First-principles data

r²SCAN+rVV10 gives a rearranged form of amorphous InGaZnO4 with OH, after adsorbing 5.2 HF per nm² (1.16 nm² cell) (remark: a rebuilt layer, which a real surface needn't reach; from a provisional projection; one patch of a glass that a learned potential made) an avg. ICOHP (Ga–O back bonds, intact), before modification, surface Ga binding 1 added F of -6.33 eV and a final-state average ICOHP of the unbroken back bonds to O of surface Ga atoms having 1 added F neighbors of -5.97 eV.
r²SCAN+rVV10 predicts that geminally hydroxylated α-quartz SiO₂(0001) (9.7 silanols per nm²) after 9.7 OH per nm² have been replaced with Cl (in-plane supercell area: 1.44 nm2) (remark: a rebuilt layer, which a real surface needn't reach; from a provisional projection) has an avg. ICOHP (Si–O back bonds, intact), before modification, surface Si binding 2 added Cl of -8.94 eV and a final-state average ICOHP of the unbroken back bonds to O of surface Si atoms having 2 added Cl neighbors of -8.62 eV.
r²SCAN+rVV10 gives initially bare anatase TiO2(101), after replacing 7.8 O per nm² by S (1.16 nm² cell) (remark: from a provisional projection) an avg. ICOHP (Ti–O back bonds, intact), before modification, surface Ti binding 2 added S of -4.17 eV and a final-state average ICOHP of the unbroken back bonds to O of surface Ti atoms having 2 added S neighbors of -4.38 eV.
r²SCAN+rVV10 gives a rearranged form of bare β-Ga2O3(010), after adsorbing 15.3 HCl per nm² (1.37 nm² cell) (remark: a rebuilt layer, which a real surface needn't reach; from a provisional projection) a ⟨ICOHP⟩ of intact Ga–O back bonds before modification (lifted surface Ga bearing 2 added Cl) of -5.23 eV and an ICOHP on the modified surface averaged over the intact backbonds to O neighbors of a raised surface Ga bearing 2 added Cl of -5.09 eV.
r²SCAN+rVV10 predicts that hydroxylated α-Al₂O₃(0001) with 15.3 bridge-bonded OH per nm², in which 10.2 OH per nm² have been substituted by F (in-plane supercell area: 1.37 nm2) (remark: from a provisional projection) has an avg. ICOHP (Al–O back bonds, intact), before modification, surface Al binding 2 added F of -4.74 eV and a final-state average ICOHP of the unbroken back bonds to O of surface Al atoms having 2 added F neighbors of -4.84 eV.
r²SCAN+rVV10 predicts that initially bare wurtzite ZnO(101̄0) with 0.7 O/nm² each replaced by 2 F (in-plane supercell area: 1.34 nm2) (remark: from a provisional projection) has an avg. ICOHP (Zn–O back bonds, intact), before modification, surface Zn binding 1 added F of -2.12 eV and a final-state average ICOHP of the unbroken back bonds to O of surface Zn atoms having 1 added F neighbors of -2.16 eV.
r²SCAN+rVV10 gives bixbyite-type Y₂O₃(111) with 4.6 HCl per nm² adsorbed on the clean surface (in-plane supercell area: 1.94 nm2) (remark: a rebuilt layer, which a real surface needn't reach; from a provisional projection) an avg. ICOHP (Y–O back bonds, intact), before modification, surface Y binding 1 added Cl of -3.78 eV and a final-state average ICOHP of the unbroken back bonds to O of surface Y atoms having 1 added Cl neighbors of -3.26 eV.